SnZnO3 (R32, No. 155), +1% biaxial strain in the (0001) plane
functional: PBEsol+D3
volume: 11.5 Å³ per atom